Computed values

formula	symmetry	theory	mean on site force constant (Ag) [N/m]	mean on site force constant (Zn) [N/m]	mean on site force constant (As) [N/m]	mean on site force constant (S) [N/m]
AgZnAsS₃	No. 9	r²SCAN	41	95	171	128